Computed values

formula; space group; system; functional; remark; result
In2PAs; P3m1, trigonal; -; HSE03; -; calculated minimum direct band gap 0.833 eV
Ga2AlAs3; P3m1; +1.5% biaxial strain in the (0001) plane; GGA-PBEsol; -; strain component in the direction normal to (0001) -0.752 %
GaAlAsSb; Pmm2, orthorhombic; (001)-plane biaxial strain: -3%; LDA; -; lowest ω_opt(Γ) (< 0 if imaginary) 60.46 cm⁻¹
chalcopyrite InGaP2; -; (001)-plane biaxial strain: -1.5%; GGA-PBEsol; -; "lattice constant a 5.582 Å; lattice parameter c 11.41 Å; density ρ 4.604 g cm⁻³; average distance from each atom to its closest neighbor 2.395 Å; shortest bond length from Ga to its first coordination sphere 2.352 Å; distance from Ga to its farthest first-shell neighbor 2.352 Å"
TaCrCN; P3m1; -; GGA-PBEsol; -; calculated band gap 0.0 eV
InGa4P2Sb3; R3m, rhombohedral; (0001)-plane biaxial strain: +0.75%; GGA-PBEsol; -; "lattice constant a 4.229 Å; lattice parameter c 51.24 Å; density ρ 5.154 g cm⁻³; average distance from each atom to its closest neighbor 2.498 Å; shortest bond length from In to its first coordination sphere 2.574 Å; distance from In to its farthest first-shell neighbor 2.822 Å"
MgZn3Se4; Pm-3m, cubic; -; RPBE; doubtful; near-Fermi-level density of states (DOS, window half-width ≈ 0.2 eV) 0.193 states/eV per atom
YPaO4; I41/amd, tetragonal; (001)-plane biaxial strain: +4.5%; AM05; -; hole effective mass (harmonic mean over directions) 1.108 m0
MgZn4O5; R3m, rhombohedral; -; SevenNet-0 (machine-learned potential); -; cell volume per atom 12 Å³ per atom
Cr3MoO12; P4, tetragonal; -; r²SCAN; doubtful; near-Fermi-level density of states (DOS, window half-width ≈ 0.4 eV) 0.084 states/eV per atom
TiGeO4; Cmmm; -; GGA-PBEsol; without LO-TO splitting; highest Γ-point phonon frequency 799 cm⁻¹
Ba2BiTaO6; R-3; -1% uniaxial strain along [0001]; PET-OMat-S (machine-learned potential); -; cell volume per atom 16 Å³ per atom
Ir3Ni3GeSi2; P-6, hexagonal; -; GGA-PBE; -; cell volume per atom 13 Å³ per atom
VTaSiN; R3m, rhombohedral; at a pressure of 1.5 GPa; GGA-PBEsol; -; "near-Fermi-level density of states (DOS, window half-width ≈ 0.2 eV) 0.883 states/eV per atom; avg. Fermi velocity vF 3.077 10⁵ m/s"
W8CoCuSi2; P422; -; revPBE; -; "near-Fermi-level density of states (DOS, window half-width ≈ 0.4 eV) 0.563 states/eV per atom; spin polarization near the Fermi level 2.48 %; maximum atom-resolved spin moment 0.375 Bohr magnetons"
InS; Fm-3m, cubic; -; SCAN; -; elastic modulus C44 17.90 GPa